SrTaF<sub>7</sub> (010) in P2<sub>1</sub>/m, film 14.4 angstroms in thickness; PBEsol; surface energy σ: 0.22 J/m²
Sc<sub>2</sub>Hf<sub>3</sub>N<sub>4</sub> (10-11) in P-3m1, film 5.4 angstroms in thickness; HSE12s (remark: doubtful: it includes the strain energy of another functional's geometry); surface energy σ: 2.36 J/m²
Pt<sub>2</sub>ZnGe<sub>2</sub> in P-3m1; r2SCAN+SOC; D(E) averaged from about 0.2 eV below to about 0.2 eV above E<sub>F</sub>: 0.393 states/eV per atom
Li<sub>2</sub>Ti<sub>6</sub>O<sub>13</sub> in C2/m, Ta on the Ti site (site 2 of 3), on 1 of 12 sublattice sites; PBEsol; substitution energy: 1.18 eV
Cs2In2As2O in C2/m, Te substituting for As, 1 in 8; HSE06; calculated largest energy gap near the Fermi level: 1.353 eV; calculated gap between the highest occupied and lowest unoccupied levels: 0.000 eV
Cs<sub>2</sub>HfBrI<sub>5</sub> in I4mm, Sr on the Cs site, on 1 of 8 sublattice sites; v2-sregTM; calculated largest energy gap near the Fermi level: 2.378 eV; calculated gap between the highest occupied and lowest unoccupied levels: 0.000 eV
LiScC2O6 in R-3; r2SCAN; calculated largest energy gap near the Fermi level: 4.558 eV; calculated gap between the highest occupied and lowest unoccupied levels: 4.558 eV
Sc<sub>2</sub>ZrAl<sub>5</sub> in I4/mmm; HSE06 (remark: doubtful: it includes the strain energy of another functional's geometry); formation energy per atom: -0.51 eV per atom
Sc2In4TeS7 in Pm; r2SCAN+D3(BJ); D(E) averaged from about 0.4 eV below to about 0.4 eV above E<sub>F</sub>: 0.413 states/eV per atom; excess enthalpy over a mechanical mixture of R-3m ScIn<sub>2</sub>Te<sub>4</sub> and R-3m ScIn<sub>2</sub>S<sub>4</sub>: 0.417 meV atom⁻¹
NbNi (101) in P4/mmm, film 13.2 angstroms in thickness; HSE12s; WF: 4.52 eV
Ta2NbGa2 in P4/mbm, (100) surface, 3.4 Å film; WC; D(E) averaged from about 0.2 eV below to about 0.2 eV above E<sub>F</sub>: 0.948 states/eV per atom
ordered Ga<sub>0.6</sub>Al<sub>0.4</sub>P<sub>0.2</sub>As<sub>0.8</sub> (010) in Cm, film 8.0 angstroms in thickness; LDA (remark: doubtful: it includes the strain energy of another functional's geometry); surface energy σ: 0.87 J/m²
NbIrIn in P-62m, (10-10) surface, 6.7 Å film; r2SCAN; WF: 4.35 eV
CaZn<sub>2</sub>Al<sub>2</sub> in I4/mmm, neutral vacant Ca site, 25-atom simulation cell, with respect to the elemental phases; PET-MAD-S 1.6 (machine-learned potential); formation energy E<sub>f</sub>: 3.34 eV
K2SnBr4 in C2/m, (100) surface, 12.4 Å film; LDA; E<sub>vac</sub> − E<sub>CBM</sub>: 3.90 eV
BaMgAu2Zn2 in P-3m1; r2SCAN; formation energy per atom: -0.55 eV per atom
BaZn<sub>6</sub>Si<sub>2</sub> in P4/mmm, Hg on the Zn site (12-fold site), on 1 of 24 sublattice sites; r2SCAN+D4; substitution energy: 0.07 eV
FeCuAl (100) in P4/nmm, film 5.8 angstroms in thickness; PBEsol; surface energy σ: 2.24 J/m²
CoAg<sub>3</sub>Ti<sub>2</sub>Al<sub>2</sub> in C222; LDA; reflectance at 589 nm: 52.18 %; RI at 589 nm: 3.164; k (589 nm): 3.021; RI at 193 nm: 1.330; k (193 nm): 2.185
Ag<sub>3</sub>Cu<sub>2</sub>Al<sub>5</sub> in Cm, neutral Ag on the Al site (next to 5 Ag, 6 Al and 1 Cu), 30-atom simulation cell, with respect to the elemental phases; PBEsol; formation energy E<sub>f</sub>: -0.39 eV
ordered Rb<sub>0.5</sub>K<sub>1.5</sub>NaAs in P3m1, neutral vacant Rb site, 32-atom simulation cell, with respect to the elemental phases; r2SCAN; formation energy E<sub>f</sub>: 1.13 eV
Ta<sub>2</sub>Nb<sub>5</sub>Co<sub>6</sub> in R-3m; HSE06 (remark: doubtful: it includes the strain energy of another functional's geometry); formation energy per atom: 0.12 eV per atom
1T-PdTe<sub>2</sub>, Ir on the Pd site, dopant: Ir, 25%; PBEsol; D(E) averaged from about 0.4 eV below to about 0.4 eV above E<sub>F</sub>: 0.416 states/eV per atom
ordered In<sub>0.25</sub>Al<sub>0.75</sub>P in P-4m2, neutral vacant In site, 64 atoms/cell; r2SCAN; total magnetic moment per cell: 1 μ_B; highest spin moment of any atom: 0.133 μ_B
ordered BiSbS<sub>1.5</sub>Te<sub>1.5</sub> in C2/m, neutral vacant S site (6-fold site), 30-atom simulation cell, with respect to the elemental phases; HSE06+D3(BJ) (remark: doubtful: it includes the strain energy of another functional's geometry); formation energy E<sub>f</sub>: 2.53 eV
SnGeSi4 in I-4m2; r2SCAN; unit-cell parameter a: 3.997 Å; c-axis length: 17.06 Å
Cd<sub>5</sub>HgSe<sub>4</sub>Te<sub>2</sub> in Cm, neutral Se on the Te site (next to 4 Cd), 36 atoms/cell; HSE12; calculated largest energy gap near the Fermi level: 1.371 eV; calculated gap between the highest occupied and lowest unoccupied levels: 1.371 eV
MgSc<sub>5</sub>Ni<sub>4</sub> in P4/mmm; PBEsol; C<sub>33</sub>: 103.3 GPa; C<sub>44</sub>: 49.33 GPa; Poisson's ratio (Hill): 0.291; longitudinal sound velocity v<sub>l</sub> (polycrystalline): 5.485 km s⁻¹; S-wave velocity of the polycrystalline material: 2.979 km s⁻¹; θ<sub>D</sub> from the mean sound velocity: 386.4 K
CdZn2STe2 in I-4m2, (100) surface, 6.3 Å film; HISS; E<sub>vac</sub> − E<sub>CBM</sub>: 3.57 eV
CuC3NH4I in P-1, sheet, 1 layer; HISS; ionization potential: 5.44 eV
Ru<sub>5</sub>Pt (11-20) in P-6m2, film 5.4 angstroms in thickness; LDA; calculated band gap: 0.00 eV
Mo<sub>2</sub>RhNi in Pmmm; PET-OMat-S (machine-learned potential); formation energy per atom: -0.08 eV per atom